Computed values

With HSE06+D3, we obtain for Na2ZrI6 (space group R-3) a volume of 35.1 Å³/atom.

Calculations on a beryllium-for-aluminum substitution (Be_Al) in InAl3Sb4 (space group P-43m) with a hydrogen-like model (on r2SCAN+rVV10's band mass) (remark: a hydrogen-like estimate) yield a defect's deepest level, from the nearer band edge of 0.05 eV and a dopant acceptor level above the valence-band top of 0.05 eV.

Calculations on ZrFe2Si2 (space group Pbcm) with r²SCAN yield a largest atomic moment of 2.22 μB, a magnetisation of 0.00 T, a size of the spin polarisation at Fermi level of 0.00 % and a lead of parallel spins over the best other order of -76 meV per magnetic atom.

With r²SCAN, we obtain for the (001) ZrTa3B4 surface (space group Pmm2) a surface energy of 2.80 J/m2.

With r2SCANh, we obtain for HfTi16Sn7O48 (space group C2/m) an energy of formation of -2.90 eV/atom.

Calculations on CoMnN2 (space group R3m) with r²SCAN yield a largest atomic moment of 2.06 μB, a magnetisation of 0.00 T and a size of the spin polarisation at Fermi level of 65 %.

Calculations on Ag2MgSiS4 (space group I-4) (elements: metals) with r²SCAN yield an energy of the cheapest swap of two unlike atoms of 0.39 eV.

Calculations on Ca4Nb2O9 (space group P21/c) with r²SCAN yield an energy of formation of -3.24 eV/atom.

With r²SCAN, we obtain for the (114) MnMoN2 surface (space group Pbcm) a surface energy of 2.27 J/m2.

Calculations on Cu2CdGeSeS3 (space group Cm) with HSE yield an energy of formation of -0.52 eV/atom.

With HSEsol, we obtain for Ba3ScBi3 (space group Cmce) a calculated least direct gap of 1.19 eV, a density of 6.22 g/cm³ and an energy above competing phases of 12 meV/atom.

Calculations on the (10-11) CaIn2P2 surface (space group P6_3/mmc) with r2SCAN+rVV10 (remark: may be polar) yield a surface energy of 0.99 J/m2.

Calculations on Mn3Pd12Ga (space group P4/mmm) with r²SCAN yield a surface energy of the lowest termination of the easiest face of 1.43 J/m² and a work function of the lowest termination of the easiest face of 4.66 eV.

Calculations on Ta2NiSe4 (space group P-3m1) with r2SCAN+rVV10 (remark: the magnetic order is undecided) yield a largest atomic moment of 0.93 μB, a magnetisation of 0.00 T, a size of the spin polarisation at Fermi level of 0.00 % and a lead of parallel spins over the best other order of 0.0 meV per magnetic atom.

With r²SCAN, we obtain for Mg4HgS5 (space group Cmc2_1) a density of 3.26 g/cm³, an energy above competing phases of 28 meV/atom and a cohesive energy of 3.57 eV/atom.

Calculations on BaSrO2 (space group R-3m) with HSE yield a calculated least direct gap of 4.01 eV, a calculated band gap with spin-orbit coupling of 3.95 eV, a density of 5.59 g/cm³ and an energy above competing phases of 23 meV/atom.

With r2SCAN0, we obtain for Sr6ZrO8 (space group Fm-3m) a calculated least direct gap of 6.35 eV, a density of 4.80 g/cm³ and an energy above competing phases of 19 meV/atom.

Calculations on grossite CaAl4O7 with r²SCAN yield an energy of a vacancy of O in a face of 6.24 eV.

Calculations on VMo3 (space group Fm-3m) with GGA-PBEsol yield an energy of formation of -0.10 eV/atom.

With HSE, we obtain for Nd3S2I5 (space group Pnma) (remark: 4f levels left out) a calculated band gap of 2.70 eV.

Calculations on Ag8Al7SnTe16 (space group I-4) with HSEsol yield a density of 5.49 g/cm³ and an energy above competing phases of 25 meV/atom.

With r²SCAN, we obtain for the (10-10) surface of Zr6FeGa2 (space group P-62m) a work function of 3.74 eV.

With G₀W₀@r2SCAN, we obtain for SrCa3O4 (space group Pm-3m) (start: r²SCAN) a least direct gap by G0W0 from r2SCAN of 6.09 eV and an excess of the least direct gap over the band gap by G0W0 from r2SCAN of 0.00 eV.

Calculations on the (100) BaAuGa surface (space group P2_13) with r²SCAN yield a work function of 2.75 eV.